RPBE on r2SCAN geometries gives P substituted at the Ti position in non-crystalline Ti35Al15N50 (mean over sites) (remark: not checked against measurements; a learned potential made the glass) a substitutional formation energy referenced to bulk P and bulk Ti of 3.56 eV. rev-vdW-DF2 predicts that Br at one Ti site 2.2 Å deep in the TiN(100) slab (remark: this method missed its lab check on pure metals; metastable, as a structure with a displaced host atom lies over 1 eV lower) has a Br_Ti defect formation energy with chemical potentials fixed by gas-phase HBr minus ½ H2 for Br and the elemental solid for Ti of 10.68 eV and a segregation energy E_seg with respect to the same type of site at a depth of 4.2 Å (negative if this site is favoured) of 0.85 eV. rev-vdW-DF2 predicts that substitutional Br at the Ti site 3.1 Å below the Si/Ti-terminated TiSi(210) surface (axes b < c < a, Br relaxes off the site) (remark: this method missed its lab check on pure metals) has a Br_Ti defect formation energy with chemical potentials fixed by gas-phase HBr minus ½ H2 for Br and the elemental solid for Ti of 4.44 eV and a segregation energy E_seg with respect to the same type of site at a depth of 5.1 Å (negative if this site is favoured) of -1.18 eV. BEEF-vdW on rescaled rev-vdW-DF2 geometries gives Ge_Si in Ti5Si3(0001) (top surface layer, Si/Ti-terminated) (remark: the same calculation in rev-vdW-DF2 missed its lab check on pure metals) a Ge_Si defect formation energy with chemical potentials from solid Ge and solid Si of -0.17 eV.